Calculated properties

the aqueous cleavage of the Si-Cl bond of SiCl3-Cl by water (helped by HF), 3 further explicit waters, etchant at 1 mol/L, an alternative to the lowest path found, associative path | PBE0-D3(BJ)/SMD//B3LYP-D4 (remark: this method missed its lab check) | activation free energy at 25 °C (largest rise from the reactants or any earlier minimum): 61.0 kJ mol⁻¹
the aqueous cleavage of the Ti-O bond of Ti(OH)2F-OTi(OH)3 (a cluster model of TiO2) by water, 3 further explicit waters, in pure water, hydrolysis | PBE0-D3(BJ)/SMD//B3LYP-D4 (remark: this method missed its lab check; the metal has fewer neighbors than in many solids, so may react far more easily than its film; the metal may hold too few waters; ωB97M-V's barriers on metals are below measured ones; forms with a further bridge, which can be much lower, were left out) | activation free energy at 25 °C (largest rise from the reactants or any earlier minimum): 40.9 kJ mol⁻¹ | log10 of the reaction rate per bond in 1/s from the Eyring equation for pure water at 25 °C: 5.6
reaction Si(OH)3-OHf(OH)3 + H2O assisted by H3PO4 (aqueous Si–O cleavage, Hf silicate cluster model), extra explicit waters: 3, etchant: 1 M, mechanism: associative | LC-ωPBE-D3(BJ)/SMD//B3LYP-D4 (remark: this method missed its lab check; the metal has fewer neighbors than in many solids, so may react far more easily than its film; the metal may hold too few waters; forms with a further bridge, which can be much lower, were left out) | activation free energy at 25 °C (largest rise from the reactants or any earlier minimum): 81.7 kJ mol⁻¹ | log10(k_Eyring/s⁻¹) per bond at 25 °C with 1 mol/L etchant: -1.5
aqueous cleavage of the B-N bond of B(OH)2-NHBH2 (a cluster model of boron nitride) by water (helped by H3PO4), plus 3 explicit H2O, etchant conc. 1 M, proceeding associatively on a path other than the lowest found | PBE0-D3(BJ)/SMD//B3LYP-D4 (remark: this method missed its lab check) | activation free energy at 25 °C (largest rise from the reactants or any earlier minimum): 79.4 kJ mol⁻¹
ethylenediamine-mediated hydrolysis of the Si–O linkage in the SiO2 model compound SiF3-OSi(OH)3 under aqueous conditions, plus 3 explicit H2O, etchant conc. 1 M, proceeding associatively on a path other than the lowest found | PBE0-D3(BJ)/SMD//B3LYP-D4 (remark: this method missed its lab check) | activation free energy at 25 °C (largest rise from the reactants or any earlier minimum): 47.0 kJ mol⁻¹
aqueous cleavage of the Si-N bond of Si(OH)-NH at a corner of the cage Si4(NH)6, whose other corners bear H (a cluster model of silicon nitride) by acid hydrolysis with H3O⁺, extra explicit waters: 3, etchant: 1 M, mechanism: associative | PBE0-D3(BJ)/SMD//B3LYP-D4 (remark: this method missed its lab check; ωB97M-V's Si-N barriers are far below those from measured etch rates) | activation free energy at 25 °C (largest rise from the reactants or any earlier minimum): 24.7 kJ mol⁻¹ | log10(k_Eyring/s⁻¹) per bond at 25 °C with 1 mol/L etchant: 8.5
the aqueous cleavage of the Si-O bond of Si(CH3)(OH)2-OSiH3 (a cluster model of a low-k organosilicate) by water (helped by NH4⁺), 3 further explicit waters, etchant at 1 mol/L, an alternative to the lowest path found, associative path | PBE0-D3(BJ)/SMD//B3LYP-D4 (remark: this method missed its lab check) | activation free energy at 25 °C (largest rise from the reactants or any earlier minimum): 114.2 kJ mol⁻¹
aqueous cleavage of the Si-O bond of Si(OSiH3)F2-OSiH3 (a cluster model of SiO2) by water (helped by acetic acid), extra explicit waters: 3, etchant: 1 M, mechanism: associative | ωB97M-V/C-PCM//B3LYP-D4 (remark: this method missed its lab check) | activation free energy at 25 °C (largest rise from the reactants or any earlier minimum): 57.1 kJ mol⁻¹ | log10(k_Eyring/s⁻¹) per bond at 25 °C with 1 mol/L etchant: 2.8
the aqueous cleavage of the Si-H bond of Si(GeH3)2(OH)-H (a cluster model of SiGe) by F⁻, 3 further explicit waters, etchant at 1 mol/L, associative path | LC-ωPBE-D3(BJ)/SMD//B3LYP-D4 (remark: this method missed its lab check; rough, as its top isn't a saddle) | activation free energy at 25 °C (largest rise from the reactants or any earlier minimum): 99.2 kJ mol⁻¹ | log10(k_Eyring/s⁻¹) per bond at 25 °C with 1 mol/L etchant: -4.6
rupture of the silicon–oxygen bond of the low-k organosilicate model compound Si(OSiH3)2(CH3)-OSiH3 by the F⁻ anion in an aqueous medium, extra explicit waters: 3, etchant: 1 M, mechanism: associative | LC-ωPBE-D3(BJ)/SMD//B3LYP-D4 (remark: this method missed its lab check) | activation free energy at 25 °C (largest rise from the reactants or any earlier minimum): 90.9 kJ mol⁻¹ | log10(k_Eyring/s⁻¹) per bond at 25 °C with 1 mol/L etchant: -3.1
Si–H bond breaking by F⁻ attack on Si(GeH3)(OH)2-H in water (cluster model for SiGe), plus 3 explicit H2O, etchant conc. 1 M, proceeding associatively on a path other than the lowest found | r2SCAN-D4/SMD//B3LYP-D4 (remark: this method missed its lab check) | activation free energy at 25 °C (largest rise from the reactants or any earlier minimum): 51.9 kJ mol⁻¹
Si–O bond cleavage in Si(NH2)2(OH)-OSiH3 (silicon oxynitride cluster model) by H2O in aqueous solution, associative reaction in pure water with 3 more waters included explicitly | DLPNO-CCSD(T)/CBS//B3LYP-D4 plus ωB97M-V/SMD solvation (remark: this method missed its lab check; probably overstates the barrier, as another protonated group would leave first) | Δ‡G at 25 °C (greatest increase from the reactants or any preceding local minimum, counting those off the path): 75.9 kJ mol⁻¹ | log10 of the reaction rate per bond in 1/s from the Eyring equation for pure water at 25 °C: -0.5
aqueous cleavage of the Al-O bond of [Al(OH)3-OSi(OH)3]⁻ (a cluster model of a silicate of Al) by water, hydrolytic cleavage in neat water with 3 additional explicit waters | ωB97M-V/C-PCM//B3LYP-D4 (remark: this method missed its lab check; the metal has fewer neighbors than in many solids, so may react far more easily than its film; the metal may hold too few waters; ωB97M-V's barriers on metals are below measured ones; forms with a further bridge, which can be much lower, were left out) | activation free energy at 25 °C (largest rise from the reactants or any earlier minimum): 70.0 kJ mol⁻¹ | log10 of the reaction rate per bond in 1/s from the Eyring equation for pure water at 25 °C: 0.5
Si–O bond cleavage in Si(CH3)3-OSi(CH3)3 by H2O in the aqueous phase, direct pathway with no adduct intermediate, in pure water, 3 extra water molecules treated explicitly | r2SCAN-D4/SMD//B3LYP-D4 (remark: this method missed its lab check) | activation free energy at 25 °C (largest rise from the reactants or any earlier minimum): 150.0 kJ mol⁻¹ | log10 of the reaction rate per bond in 1/s from the Eyring equation for pure water at 25 °C: -13.5
the aqueous cleavage of the Si-N bond of Si(OPO(OH)2)(OH)2-NHSiH3 (a cluster model of nitride in phosphoric acid) by HF2⁻, 3 further explicit waters, etchant at 1 mol/L, associative path | r2SCAN-D4/SMD//B3LYP-D4 (remark: this method missed its lab check; ωB97M-V's Si-N barriers are far below those from measured etch rates) | activation free energy at 25 °C (largest rise from the reactants or any earlier minimum): 28.4 kJ mol⁻¹ | log10(k_Eyring/s⁻¹) per bond at 25 °C with 1 mol/L etchant: 7.8
aqueous cleavage of the Si-O bond of Si(CH(CH3)2)(OH)2-OSiH3 (a cluster model of a low-k film or a silane's monolayer) by water (helped by H3PO4), extra explicit waters: 3, etchant: 1 M, mechanism: associative | LC-ωPBE-D3(BJ)/SMD//B3LYP-D4 (remark: this method missed its lab check) | activation free energy at 25 °C (largest rise from the reactants or any earlier minimum): 99.5 kJ mol⁻¹ | log10(k_Eyring/s⁻¹) per bond at 25 °C with 1 mol/L etchant: -4.6